{"compound": "GaZn2Y3", "system": "(110) surface slab, roughly 8 Å in thickness, outermost Ga sites occupied by Sn", "method": "HSEsol", "workfunction [eV]": 3.88}
{"compound": "Y2Ga3Al3", "space_group": "R-3m", "system": "(10-11) surface, 10.4 Å film", "method": "r²SCAN", "workfunction [eV]": 3.55}
{"compound": "PtAg3", "system": "(010) film, about 8 Å thick ({110} on the underlying cubic axes)", "method": "r²SCAN", "workfunction [eV]": 4.40}
{"compound": "Rh2Ge", "system": "(100) surface slab, ~11 Å thick", "method": "optB86b-vdW", "workfunction [eV]": 4.72}
{"compound": "Ti2Mo3", "space_group": "C2/m", "system": "(100) surface, 12.7 Å film", "method": "GGA-PBEsol", "workfunction [eV]": 3.51}
{"compound": "Cu3Rh3Ir", "space_group": "P63/m", "system": "(0001) facet, d_slab = 10.8 Å", "method": "GGA-PBEsol", "workfunction [eV]": 5.26}
{"compound": "CuFe2Zr3", "space_group": "P4/mmm", "system": "(110) facet, d_slab = 6.6 Å", "method": "LDA", "workfunction [eV]": 4.27}
{"compound": "Al2Zn3Cu4", "space_group": "P-3m1", "system": "(10-10) facet, d_slab = 10.8 Å", "method": "LDA", "workfunction [eV]": 4.69}
{"compound": "ordered Hf1.5Zr0.5Co", "space_group": "Pmc21", "system": "(110) facet, d_slab = 11.4 Å", "method": "GGA-PBEsol", "workfunction [eV]": 3.45}
{"compound": "ScIrSn", "space_group": "P-62m", "system": "(10-10) surface, 13.0 Å film", "method": "r2SCAN+D3(BJ)", "workfunction [eV]": 4.10}
{"compound": "Nb2ScB6", "space_group": "P6/mmm", "system": "(10-10) facet, d_slab = 4.6 Å", "method": "HSE", "workfunction [eV]": 4.77}
{"compound": "Al2Sc", "space_group": "P6/mmm", "system": "(11-20) facet, d_slab = 11.1 Å", "method": "HSE", "workfunction [eV]": 4.28}
{"compound": "Sc6FeSe2", "space_group": "P-62m", "system": "(10-10) surface, 6.3 Å film", "method": "GGA-PBEsol", "workfunction [eV]": 3.15}
{"compound": "NiYLa2", "space_group": "Pnma", "system": "(110) facet, d_slab = 8.6 Å", "method": "TASK", "workfunction [eV]": 2.42}
{"compound": "Ag4ScY", "space_group": "Cmmm", "system": "(100) facet, d_slab = 5.1 Å", "method": "HSE", "workfunction [eV]": 3.37}
{"compound": "rock-salt YS", "system": "(001) facet, d_slab = 13.6 Å", "method": "r²SCAN", "remark": "doubtful", "workfunction [eV]": 2.37}